Calculated properties

r2SCAN shifted to the HSE06 gap predicts that monoclinic NaInP$_2$O$_7$ (P2$_1$/c, No. 14) has a real part of the refractive index at 589 nm with the electric field 11° off the a axis of 1.60, a n (E ∥ b, λ = 589 nm) of 1.62 and a RI at 589 nm (11° from the c axis) of 1.62. r2SCAN shifted to the HSE06 gap predicts that rhombohedral K$_2$NpTa$_3$O$_{12}$ (R$\bar{3}$m, No. 166) has a n$_{⊥c}$ (λ = 589 nm) of 2.10 and a refractive index n in the crystallographic c direction at λ = 589 nm of 2.12. r2SCAN shifted to the HSE06 gap predicts that AuCr2HS4 (P-6m2) has a n$_{⊥c}$ (λ = 589 nm) of 2.96 and a refractive index n in the crystallographic c direction at λ = 589 nm of 3.27. r2SCAN shifted to the HSE06 gap predicts that orthorhombic Li$_2$PtTeO$_6$ (Pnn2, No. 34) has a refractive index along the a axis at 589 nm of 2.09, a n (E ∥ b, λ = 589 nm) of 2.30 and a refractive index n in the crystallographic c direction at λ = 589 nm of 2.23. r2SCAN shifted to the HSE06 gap gives tetragonal NaAcOSe (P4/nmm, No. 129) a n$_{⊥c}$ (λ = 589 nm) of 2.27 and a refractive index n in the crystallographic c direction at λ = 589 nm of 2.20. r2SCAN shifted to the HSE06 gap predicts that monoclinic TlAlCr$_2$O$_8$ (C2/m, No. 12) has a refractive index along the a axis at 589 nm of 2.16, a n (E ∥ b, λ = 589 nm) of 2.24 and a refractive index at 589 nm normal to the ab plane of 2.24. r2SCAN+rVV10 shifted to the HSE06 gap gives trigonal NaInGa$_2$Cl$_8$ (P$\bar{3}$, No. 147) a n$_{⊥c}$ (λ = 589 nm) of 1.83 and a refractive index n in the crystallographic c direction at λ = 589 nm of 1.82. r2SCAN+U shifted to the HSE06 gap predicts that monoclinic AuCr(SO$_4$)$_2$ (C2/m, No. 12) has a real part of the refractive index at 589 nm with the electric field 40° off the a axis of 1.77, a RI at 589 nm (vibration direction 6° from b) of 1.78 and a RI at 589 nm (50° from the c axis) of 1.83. r2SCAN+rVV10 shifted to the HSE06 gap gives rhombohedral ScInSe$_2$ (R$\bar{3}$m, No. 166) a n$_{⊥c}$ (λ = 589 nm) of 3.59 and a refractive index n in the crystallographic c direction at λ = 589 nm of 4.17. r2SCAN shifted to the HSE06 gap with spin–orbit coupling predicts that monoclinic C$_7$H$_{14}$BiNO$_2$S$_2$ (P2$_1$, No. 4) has a RI at 589 nm (14° from the c axis) of 1.93, a real part of the refractive index at 589 nm with the electric field 34° off the a axis of 1.99 and a n (E ∥ b, λ = 589 nm) of 2.00. r2SCAN+U shifted to the HSE06 gap predicts that CsGeVF6 (P1) has a RI at 589 nm (41° from the c axis) of 1.50, a RI at 589 nm (vibration direction 59° from b) of 1.53 and a RI at 589 nm (vibration direction 32° from b) of 1.55. r2SCAN+rVV10 shifted to the HSE06 gap predicts that (N2H6)2(N2H5)2(P6O18) (P-1) has a real part of the refractive index at 589 nm with the electric field 44° off the a axis of 1.55, a RI at 589 nm (44° from the c axis) of 1.55 and a RI at 589 nm (vibration direction 26° from b) of 1.56.